First-principles data

When (CH₃)₂NNH₂* → CH₃N(CH₂)NH₂* + H* on Ru(0001) precovered with 0.6 cymene nm⁻² (1.59 nm² cell, cymene: p-cymene) is calculated with harmonic transition-state theory on RPBE//rev-vdW-DF2 (remark: any barrier to entering the layer is left out; may be too fast, as any rise to the separated fragments isn't counted), the log10 of the reactive uptake coefficient at 300 °C, excluding site blocking by the layer is -9.4. When the band of the bend of OH bonded to Si (the 2nd highest in wavenumber of 3 such; one mode per cell) at the reacting site before the step O-H* + SiMe3(NC4H8) → O-SiMe2(NC4H8)* + CH4 on amorphous SiO$_{2}$ slab bearing 4.1 OH per square nanometer of surface (cell area 1.5 nm²) is calculated with rev-vdW-DF2 (remark: not checked against measurements; one small patch, and a learned potential made the glass), the I$_{IR}$ per cell (E ⊥ surface) is 0.0 km/mol. When the first transition state in the aqueous cleavage of the Si-Ge bond of SiH2-Ge on an edge of a ten-atom cage cut from silicon and capped with H, as on a (100) face, with Si elsewhere (a cluster model of SiGe) by HF2⁻ (3 further explicit waters, etchant at 1 mol/L, associative path; at this point: Si-F forms) is calculated with ωB97M-V/SMD//B3LYP-D4, the Wiberg bond index of the Si–Ge bond to the leaving group is 0.85, the net atomic charge of the silicon centre from intrinsic atomic orbitals is 0.45 e, the IAO partial charge of the leaving germanium atom is -0.18 e and the forming-bond Si–F Wiberg index is 0.16. When the reaction GeH4(g) → GeH3* + H* (dissociative adsorption; GeH3 goes to the In rest atom and H to the In adatom) at an adatom and the nearest rest atom (bare In and bare In) on InN(0001)-(2×2)-In_ad, clean surface (1.30 nm² surface cell) is calculated with transition-state theory on r²SCAN+rVV10 (remark: this method missed its lab check on barriers; the path was followed in a higher electronic state), the common logarithm of the barrier-crossing frequency per free site, in s⁻¹, from the gas at 1 Torr and 400 °C is 2.5, the common logarithm of the barrier-crossing frequency per free site, in s⁻¹, from the gas at 1 Torr and 550 °C is 2.8 and the common logarithm of the barrier-crossing frequency per free site, in s⁻¹, from the gas at 1 Torr and 700 °C is 3.0.